DFT results

At the DFT-r2SCAN level, scheelite-type CeVO4 shows an enthalpy of formation of -3.23 eV per atom.
According to r2SCAN+rVV10, BaSnS2 (Cc) has a magnetization M of 0.00 Bohr magnetons per atom.
At the DFT-r2SCAN level, CuIrF7 (C2/m) shows an enthalpy of formation of -1.70 eV per atom.
According to DFT-r2SCAN, TiTc3Ir3B3 (P63mc) has a magnetization M of 0.00 Bohr magnetons per atom.